Calculated properties

According to r²SCAN on r²SCAN+rVV10 geometries, intact adsorbed H2S on clean amorphous Al2O3 (surface coverage 0.90 nm⁻²) (remark: one small patch, and a learned potential made the glass; at best metastable, as a reacted form is lower) has a change in vacuum level on adsorption (after minus before) of -0.53 eV.
At the hybrid DFT (HSE06) level, an O vacancy near the interface of Hf0.5Zr0.5O2/SiO2 on Si(001) (0.9 Å into the amorphous Hf0.5Zr0.5O2 from interface 3, the second interface of SiO2 with Hf0.5Zr0.5O2, at a site bonded to 1 Si + 2 Zr) (remark: one site in one model; one charge is only metastable; the glass itself may hold the carrier; this method missed its lab check) shows a vertical transition level relative to the Si valence band maximum, q = +1 → 0 of 1.34 eV, a reorganization energy in the final charge state, q = +1 → 0 of 1.66 eV and a mass-weighted structural difference between the equilibrium geometries in charge states +1 and 0 of 5.7 amu^½ Å.
According to HSE06 on r²SCAN geometries, crystalline GaAs (F-43m) containing 6.25 N_As impurities per hundred As sites (1.4×10²¹ cm⁻³) (non-SOC calculation, ordered array of neutral impurities, host at its undoped r2SCAN lattice constants) (remark: not checked against measurements) has a doping-induced shift of the lowest level of the split conduction band edge of -0.751 eV, an unfolded spectral weight of the lowest component of the split conduction band minimum of 74 %, an energy shift on doping of the second-lowest component of the split conduction band minimum of 0.940 eV, a spectral weight of the second-lowest level of the split conduction band edge of 10 %, a doping-induced shift of the third-lowest sublevel of the split conduction band edge of 1.579 eV and a spectral weight of the third-lowest level into which the conduction band edge splits of 12 %.
At the PBEsol ΔSCF on r²SCAN geometries level, the complex formed by a substitutional nitrogen impurity and an interstitial oxygen atom in diamond cubic elemental silicon (charge -1, atom: O with 2 Si at 1.62 to 1.64 Å, part of the defect) (remark: such values missed their lab check; one k-point can split like atoms by about 0.3 eV) shows an O 1s core-level binding energy shift relative to interstitial O in charge state 0 of 0.00 eV.
According to RPBE on r²SCAN geometries, Pt on Ni's site in NiSi (Pnma) (rich limits set by the pure elements or spontaneous vacancies, ignoring other compounds) (remark: not checked against measurements) has a heat of solution of bulk platinum at the Ni-rich limit of -0.26 eV and a heat of solution of bulk platinum at the Si-rich limit of -1.19 eV.
According to DFT (r2SCAN), a Si dangling bond (backed by three C) near the interface of SiO2 on 4H-SiC(1-100) (0.2 Å into the 4H-SiC from interface 1, total charge 0, reaction: Si• + H2 → Si-H + H) (remark: one path at one site in one model; the end was held apart, and is no minimum; the same calculation in HSE06 missed its lab check) has an energy difference between final and initial states, E_f − E_i of 0.91 eV.
According to r²SCAN+rVV10, the band of the rock of CH3 bonded to N (mixed with the antisymmetric N-C stretch of CH3 bonded to N; skeletal bend at Hf bonded to N and six O; the 3rd highest in wavenumber of 3 such; one mode per cell) at the reacting site after the step SiMe3(NMe2) → SiMe3* + NMe2* on adsorbate-free (-111) face of monoclinic-phase HfO2 (cell area 1.3 nm²) (remark: such values missed their lab check in r2SCAN+rVV10; the product may have lower forms) has a band position (harmonic approximation) of 1041 cm-1 and a harmonic frequency of the deuterated isotopologue (D replacing H) of 819 cm-1.
According to DD-r²SCAN, B on Al's site next to a vacancy of Al in wurtzite AlN (P63mc) (in its lowest form at each charge) (remark: not checked against measurements) has a P_min (q = -2, E_F at VBM), lowest principal value of the elastic dipole tensor P_ij (P > 0 for expansion) of -20.4 eV, an elastic dipole P_mid (intermediate eigenvalue, positive for outward expansion of the crystal), charge -2, E_F = VBM of 0.2 eV and a most positive principal value of the elastic dipole tensor for charge state -2, Fermi level pinned at the VBM (positive for an expansive defect) of 5.0 eV.